First-principles data

Q: What does HSE06 give for interstitial-type H defect near the boundary of non-crystalline Y2O3 on non-crystalline SiO2 (amorphous SiO2 layer, 1.3 Å away from interface 1, bonded to 1 oxygen when the charge is +1 and to 1 silicon when it is -1) (remark: one site in one model; a metastable level; includes a wider rearrangement of the stack; not converged with the cell's size; this method missed its lab check; includes rebonding)?
A: The vertical CTL (0 → -1) referenced to the VBM of a-Y2O3 is 5.33 eV, the reorganisation energy released in charge state -1 after vertical charge transition from 0 is 4.57 eV and the ΔQ (0/-1) is 17.2 amu^½ Å.